rev-vdW-DF2 gives the decomposition PtCl₂* → PtCl* + Cl* over Si-terminated PtSi(011), indexed with b < a < c (remark: the surface itself rearranges) a d(Pt–Cl) at the transition state for the bond being cleaved of 3.70 Å, an imaginary frequency of the transition state (magnitude, rigid slab) of 74 cm-1, a net adsorbate charge at the transition state from Bader analysis of -1.90 e and a ZPE correction to the forward barrier of -0.01 eV.